DFT results

| formula | case | theory | remark | ¹⁷O QCC (C_Q) [MHz] |
|---|---|---|---|---|
| low-density amorphous InGaZnO4 (5.24 g/cm³) | O atom (bonded to 1 In, 1 Ga and 1 Zn; 3.26 Å from the defect) at an O vacancy (charge +2; the missing O was bonded to 1 In, 1 Ga and 1 Zn; nearest metals Ga at 2.1 Å, In at 2.4 Å, Zn at 2.4 Å, Zn at 2.8 Å and In at 3.2 Å) | LAK on r²SCAN geometries | such values missed their lab check; a learned potential made the glass | 2.65 |